First-principles data

We ran r²SCAN+D4 on MgBe7 (space group P-6m2) (remark: doubtful: it includes the strain energy of another functional's geometry) and found that its mixing enthalpy (reference states: Be and Mg, both in space group P63/mmc) is 258.2 meV per atom.

When BeMg (space group Pmma) is calculated with r²SCAN+D4 (remark: doubtful: it includes the strain energy of another functional's geometry), the mixing enthalpy (reference states: Be and Mg, both in space group P63/mmc) is 329.8 meV per atom.